First-principles data

Formula  Space group  System  Functional  Vibrational quantum of C for the lower of two modes orthogonal to the reaction coordinate (rigid host) [meV]  Upper local-mode energy ħω_⊥ of carbon transverse to the path (frozen host) [meV]
iridium oxide  #136  interstitial carbon (C_i) diffusion, at rest C takes a site of O and pushes that atom out, at the highest saddle for diffusion along [001], C next to 2 O  DFT (r2SCAN)  117  128